Simulation summary

ZrRh4Al5 (P4/mmm) by r2SCAN meta-GGA → shear modulus 100 GPa, Young's modulus 253 GPa, Poisson ratio 0.27, density 7.39 g/cm³, hydrostatic bulk modulus 179 GPa, universal anisotropy index 0.25
HfTi2Al2 (P4/mbm) by r2SCAN meta-GGA → shear modulus 85.1 GPa, Young's modulus 204 GPa, Poisson ratio 0.20, density 6.14 g/cm³, hydrostatic bulk modulus 113 GPa, universal anisotropy index 0.19
HfPtAl (P-62m) by r2SCAN meta-GGA → shear modulus 46.5 GPa, Young's modulus 128 GPa, Poisson ratio 0.38, density 12.7 g/cm³, hydrostatic bulk modulus 174 GPa, universal anisotropy index 6.0
Y12Al7Ge (I4/mcm) by r2SCAN meta-GGA → shear modulus 42.2 GPa, Young's modulus 103 GPa, Poisson ratio 0.22, density 4.20 g/cm³, hydrostatic bulk modulus 61.7 GPa, universal anisotropy index 0.01
Ni7Si3 (C2/m) by r2SCAN meta-GGA → shear modulus 76.9 GPa, Young's modulus 206 GPa, Poisson ratio 0.34, density 7.76 g/cm³, hydrostatic bulk modulus 217 GPa, universal anisotropy index 0.89
Sc4NiPdCu2 (R-3m) by r2SCAN meta-GGA → shear modulus 40.2 GPa, Young's modulus 107 GPa, Poisson ratio 0.33, density 5.82 g/cm³, hydrostatic bulk modulus 107 GPa, universal anisotropy index 0.07
Mg2VIr3 (Cmmm) by r2SCAN meta-GGA → shear modulus 105 GPa, Young's modulus 266 GPa, Poisson ratio 0.27, density 13.1 g/cm³, hydrostatic bulk modulus 189 GPa, universal anisotropy index 0.24
Ba2Mg6In3 (P-62m) by r2SCAN meta-GGA → shear modulus 15.9 GPa, Young's modulus 40.8 GPa, Poisson ratio 0.28, density 3.79 g/cm³, hydrostatic bulk modulus 31.5 GPa, universal anisotropy index 0.11